| crystal | space group | theory | remark | E − E_fcc [meV/atom] |
|---|---|---|---|---|
| Au | R-3m | HSE | doubtful: it includes the strain energy of another functional's geometry | 19.00 |